Computed values

Task: estimate the HSE result for lithium incorporated on the zinc sublattice neighboring an oxygen vacancy (Li$_\text{Zn}$–V$_\text{O}$) in wurtzite ZnO (P6$_{3}$mc) (in its lowest form at each charge) (remark: not checked against measurements).
Answer: transition level above valence band (+1/-1) 2.32 eV, pressure coefficient of the transition level's height above the valence band (+1/-1) -55 meV/GPa and pressure coefficient of the transition level's depth below the conduction band (+1/-1) 71 meV/GPa

Q: What does harmonic transition-state theory on optB88-vdW//rev-vdW-DF2 give for the conversion of SiN* to N* + Si* on a PtSi(011) slab with Si termination (bulk axes b < a < c) (remark: the same calculation in rev-vdW-DF2 missed its lab check on barriers; the surface itself rearranges)?
A: The log10 of the forward rate constant in s⁻¹ (200 °C) is -0.6, the log10 of the forward rate constant in s⁻¹ (300 °C) is 1.8, the log10 of the forward rate constant in s⁻¹ (400 °C) is 3.4 and the log10 of the backward rate constant in s⁻¹ (300 °C, per site at unit coverages) is 10.8.

Q: What does RPBE give for an isolated Pd adatom on one pseudomorphic Pd layer grown on Cu(111) (remark: the same calculation in r2SCAN+rVV10 missed its lab check on metal adatoms; the adatom is metastable, as it's lower once it enters or rearranges the surface; the added element's arrangement is assumed)?
A: The adsorption energy from the free atom (negative if bound) is -1.999 eV.

Task: estimate the HSE06-D3(BJ)//r²SCAN+rVV10 result for the reaction Ni* + dmpe(g) → Ni(dmpe)* (dmpe = 1,2-bis(dimethylphosphino)ethane) at a top Ni atom (originally bonded to 5 Cl) on NiCl$_{2}$(10$\bar{1}$4) surface (1.44 nm² cell) (remark: not checked against measurements).
Answer: reaction energy of the ligand's uptake -2.67 eV

Task: estimate the PBEsol with a finer k-mesh on r²SCAN+rVV10 geometries result for FE ZrO$_{2}$(111) (Pca2_1) between (111)-oriented aluminum plates with no voltage across them (6 cation planes thick, fcc Al strained to fit the film, abrupt single-domain model, polarization counted from cubic fluorite) (remark: the same calculation in r2SCAN+rVV10 missed its lab check; includes any change in the interface's bonding).
Answer: change in the electron barrier on polarization switching (pointing away from the electrode minus toward it) -0.11 eV

Q: What does scalar-relativistic LDA give for the isolated neutral Br–Rh diatomic system (lowest electronic state found, relative to the separate atoms) (remark: not checked against measurements)?
A: The interaction energy (0.3 Å apart) is 9642.8 eV, the interaction energy (0.45 Å apart) is 3253.2 eV, the interaction energy (0.5 Å apart) is 2312.3 eV, the interaction energy (0.6 Å apart) is 1256.3 eV, the interaction energy (0.7 Å apart) is 742.4 eV and the interaction energy (0.8 Å apart) is 457.5 eV.

Task: estimate the DD-RSH-CAM result for a tantalum interstitial (Ta$_\text{i}$) in zinc-blende Ge$_{0.5}$Si$_{0.5}$ (remark: a lower state may be missing; this method missed its lab check on levels).
Answer: zero phonon line (electron capture at charge +1) 0.56 eV, relaxation energy (electron capture at charge +1) 0.13 eV, mean phonon energy (electron capture at charge +1) 26 meV, lower bound on the Huang Rhys factor (electron capture at charge +1) 4.9, classical barrier to nonradiative capture (electron capture at charge +1) 0.36 eV and emission peak if radiative (electron capture at charge +1) 0.43 eV

Q: What does HSE give for magnesium incorporated on the tungsten sublattice (Mg$_\text{W}$) in WO$_{3}$ (P2$_{1}$/c) (remark: this charge state isn't settled)?
A: The distance from the Mg atom to its nearest neighbour, O (charge +1) is 1.87 Å, the displacement of the Mg atom from the lattice site (charge +1) is 0.64 Å, the distance from the Mg atom to its nearest neighbour, O (charge -1) is 1.90 Å, the displacement of the Mg atom from the lattice site (charge -1) is 0.47 Å, the distance from the Mg atom to its nearest neighbour, O (charge -4) is 1.98 Å and the displacement of the Mg atom from the lattice site (charge -4) is 0.08 Å.

Task: estimate the PBEsol ΔSCF on r²SCAN geometries result for B on Al's site next to a vacancy of N in wurtzite AlN (P63mc) (charge +1, atom: Al with 3 N at 1.88 to 1.90 Å, 1.9 Å from the defect) (remark: such values missed their lab check, which had only other elements).
Answer: core-level Al 2p binding-energy shift (relative to the perfect crystal) 0.41 eV

Q: What does r²SCAN give for a Ga atom (neighbours O at 1.86, 1.87, 1.95 and 2.17 Å; H at 1.57 Å; nearest metal Ga at 2.85 Å; 1.58 Å from the defect) at interstitial H (charge -1; as H on metal; nearest metals Ga at 1.6 Å, Ga at 2.8 Å, Ga at 2.9 Å, Ga at 3.0 Å and Ga at 3.2 Å) in non-crystalline Ga$_{2}$O$_{3}$ (remark: not checked against measurements; a learned potential made the glass; usually not the lowest form at this charge; without the cell's charged background, about 0.2 eV higher per unit of positive charge; with the core hole its sign may differ)?
A: The initial-state Ga 1s binding-energy shift (relative to its element's mean in the defect-free film) is -0.48 eV and the initial-state Ga 1s binding-energy shift (relative to the same atom without the defect) is -0.84 eV.

Task: estimate the r²SCAN on r²SCAN+rVV10 geometries result for an unsupported (010) nanosheet comprising 2 cationic layers of orthorhombic Pbcn-HfO$_{2}$ (indexed on a 4.9 × 5.7 × 5.2 Å cell, bare) (remark: not checked against measurements).
Answer: surface energy (mean of both faces) 1.5 J/m², energy relative to the bulk monoclinic (P21/c) phase 1265.8 meV per cation, energy of the crystal that it was cut from relative to the bulk monoclinic (P21/c) phase 92.7 meV per cation and magnitude of the difference between its faces' vacuum levels 0.00 eV

Q: What does optB88-vdW//rev-vdW-DF2 give for the dissociation of adsorbed CH$_{3}$CH$_{2}$CH$_{2}$C into adsorbed CH$_{3}$CH$_{2}$CHC and H on Ir(211) (remark: the same calculation in rev-vdW-DF2 missed its lab check)?
A: The activation barrier from the adsorbed reactant is 0.52 eV.

Task: estimate the ωB97M-V//ωB97X-D3(BJ) result for gaseous ZrI (name: zirconium monoiodide).
Answer: Zr 5s share of the extra electron's orbital in the relaxed anion 81 %, Zr 4d share of the extra electron's orbital in the relaxed anion 5 %, share of the extra electron's orbital in the relaxed anion that lies outside the free atoms' occupied shells 11 % and root-mean-square radius of the extra electron's orbital in the relaxed anion 2.6 Å

Q: What does ωB97M-V//ωB97X-D3(BJ) give for gas-phase bond cleavage in GeHFCl⁻ yielding GeFCl + H⁻ (remark: not checked against measurements)?
A: The dissociation energy at 0 K is 3.20 eV.

Q: What does ωB97M-V/SMD//B3LYP-D4 give for hydrolytic Ge–N bond scission by H2O in aqueous solution (oxidised germanium nitride surface modelled as a Ge(OH)$_{3}$-NHGe(OH)$_{3}$ cluster) (3 further explicit waters, in pure water, associative path) (remark: this method missed its lab check)?
A: The electronic energy of the product complex relative to the separated reactants is -72.5 kJ/mol.

Q: What does ωB97M-V/SMD//B3LYP-D4 give for the second transition state in the aqueous cleavage of the Si-H bond of SiH(SiH3)2-H (a cluster model of silicon) by F⁻ (3 further explicit waters, etchant at 1 mol/L, associative path; at this point: Si-H breaks and H transfer)?
A: The Si-H Wiberg bond order (bond to the leaving group) is 0.15, the intrinsic atomic orbital charge on the central Si is 0.67 e and the intrinsic atomic orbital charge on the leaving H is -0.22 e.

Q: What does HSE give for wurtzite-type Al$_{0.75}$Sc$_{0.25}$N doped with magnesium on 4.17% of the cation sites and oxygen on 4.17% of the anion sites (stress-free, one quasi-random Al34Sc12Mg2N46O2 cell)?
A: The longitudinal sound speed along c at open circuit is 9.25 km/s.

Task: estimate the ωB97X-D3(BJ) result for gaseous YCl3(C2H4) (name: trichloro(ethylene)yttrium).
Answer: Hirshfeld charge on the Y atom 0.67 e, Hirshfeld charge on each Cl atom -0.30 e and Hirshfeld charge on the ethylene ligand 0.24 e

Q: What does r²SCAN+rVV10 give for an unsupported (111) nanosheet comprising 5 cationic layers of orthorhombic Pbcn-ZrO$_{2}$ (indexed on a 5.0 × 5.6 × 5.2 Å cell, with 4 H2O taken up on each face per 48 Å² cell) (remark: not checked against measurements; the Pbcn crystal isn't quite a minimum; some molecules are loosely bound and turn easily; sensitive to the arrangement of H; the k-mesh can miss a band edge)?
A: The ionisation energy (mean of both faces) is 7.17 eV, the electron affinity (mean of both faces) is 2.17 eV and the calculated band gap (counting any surface states) is 5.0 eV.

Task: estimate the transition-state theory with Eckart tunneling on PW6B95-D3(BJ)//ωB97X-D3(BJ) result for the gas-phase reaction Si(CH3)2(N(CH3)2)2 + Si(OCH3)(OSiH3)3 → Si(CH3)2(OCH3)(N(CH3)2) + Si(OSiH3)3(N(CH3)2) (second reactant: a molecular model of a methoxy group; surface modeled: silica) (remark: not checked against measurements; part of the path wasn't followed, so the barrier may be higher).
Answer: log10 of the rate constant in cm³ molecule⁻¹ s⁻¹ (100 °C, high-pressure limit) -29.8, log10 of the rate constant in cm³ molecule⁻¹ s⁻¹ (200 °C, high-pressure limit) -27.6, log10 of the rate constant in cm³ molecule⁻¹ s⁻¹ (300 °C, high-pressure limit) -26.1 and log10 of the rate constant in cm³ molecule⁻¹ s⁻¹ (400 °C, high-pressure limit) -25.0

Q: What does r²SCAN give for NbN (Fm-3m) (in shear on (111) along [11-2], other stresses relaxed) (remark: in r2SCAN the structure is unstable, or nearly so, even before it's strained)?
A: The true shear stress (at 1.4% shear strain) is 1.87 GPa, the true shear stress (at 3.5% shear strain) is 4.90 GPa, the true shear stress (at 7% shear strain) is 9.05 GPa, the true shear stress (at 8.8% shear strain) is 10.6 GPa, the true shear stress (at 9.4% shear strain) is 10.7 GPa and the true shear stress (at 10.5% shear strain) is 10.3 GPa.

Q: What does optB88-vdW//r²SCAN+rVV10 give for (cyclopentadienyl)tris(dimethylamido)hafnium adsorbed on a full inhibitor layer of hexanethiol (bound by HexSH → C6H13S* + ½ H2; 6.1 per nm²), less one molecule per cell, on clean W(110) (1.48 nm² cell) (remark: not checked against measurements; the reference layer relaxed to a lower form)?
A: The molecular adsorption energy (negative if bound) is -1.04 eV.

Q: What does r²SCAN-D4/SMD//B3LYP-D4 with no outer waters give for the aqueous conversion of [Sn(C6H5N3)(H2O)3]²⁺ (distorted seesaw, singlet, ligand bound by 1 ring N, protonated at ring N) to [Sn(C6H5N3)(H2O)4]²⁺ (square pyramidal, singlet, ligand bound by 1 ring N, protonated at ring N) (balanced by liquid water; ligand, in any protonation state: benzotriazole) (remark: not checked against measurements)?
A: The standard Gibbs energy change at 25 °C is 9.4 kJ/mol.

Q: What does LAK on r²SCAN geometries give for an O atom (bonded to 2 Ga and 1 Zn at 1.86 to 1.98 Å) in non-crystalline In–Ga–Zn oxide with [In]:[Ga]:[Zn] = 1:3:2 (defect-free, quenched sample 5) (remark: such values missed their lab check; a learned potential made the glass)?
A: The quadrupole coupling C_Q of ¹⁷O is 4.88 MHz.